With transition-state theory on ωB97M-V//r2SCAN+rVV10, we obtain for the reaction Co(C5H5)* + H2 → CoH* + CpH on amorphous SiO2 with 4.1 OH per nm², carrying the product of O-H* + CoCp2 → O-Co(C5H5)* + CpH (1.45 nm² cell, gas at 10 Pa) (remark: not checked against measurements; a spin crossing wasn't calculated; one patch of a glass that a learned potential made; the precursor's own reaction is doubtful; the slab has a lower form) a Arrhenius activation energy of the reaction from the adsorbed state (250 °C) of 1.00 eV, a log10 of the rate constant of the reaction from the adsorbed state in s⁻¹ (250 °C) of 2.5, a log10 of the reverse rate constant in s⁻¹ (250 °C) of 10.2 and a log10 of the forward rate per site in s⁻¹, ignoring the reverse reaction (250 °C) of -8.5.
Calculations on the reaction O-H* + Hf(NMe2)4 → O-Hf(NMe2)3* + HNMe2 (Hf(NMe2)4 = tetrakis(dimethylamido)hafnium) at a full inhibitor layer of bis(dimethylamino)dimethylsilane (bound by SiMe2(NMe2)2 + H* → SiC4H12N* + C2H7N; 2.8 per nm²), less one molecule per cell, on wurtzite CoO(0001) with 5.7 bridging OH per nm² (a model of native cobalt oxide) (at a gas pressure of 10 Pa, in a 1.40 nm² simulation cell) with transition-state theory on rev-vdW-DF2//r2SCAN+rVV10 (remark: not checked against measurements; from a constrained structure, not a true saddle; this method nearly closes the oxide's gap; with estimated vibrations) yield a Arrhenius activation energy of the reaction from the adsorbed state (250 °C) of 0.67 eV, a log10 of the rate constant of the reaction from the adsorbed state in s⁻¹ (250 °C) of 3.4, a log10 of the reverse rate constant in s⁻¹ (250 °C) of 11.0 and a log10 of the reaction probability per collision (250 °C) of -9.9.